Within ωB97M(2) with measured sublimation enthalpies, the reaction MoO2(acac)2(g) + 12/7 Al(CH3)3(g) → Mo(s) + 12/7 Al(acac)(CH3)2(g) + 2/7 Hacac(g) + 3/7 CHCCCH(g) + 2 H2O(g) (Hacac: acetylacetone (enol), acac: acetylacetonate) (remark: the same calculation in ωB97M-V missed its lab check) is found to have a reaction enthalpy at 298 K of -1.13 eV.

the reaction Ru(cymene)(tmm)(g) + 14 O2(g) → Ru(s) + 14 CO2(g) + 10 H2(g) (cymene: p-cymene, tmm: trimethylenemethane) was studied in CCSD(T) with measured sublimation enthalpies, where its reaction enthalpy at 298 K equals -58.94 eV.